Calculated properties

r2SCAN meta-GGA predicts that CaIrSi2 (#63) has an Ir-d PDOS at the Fermi energy of 0.3875 per eV per Ir atom.